Simulation summary

- MgRuSi2O6 (space group C2/m): DFT (PBEsol) mean distance from the Si site to its 5 nearest neighbours 1.754 Å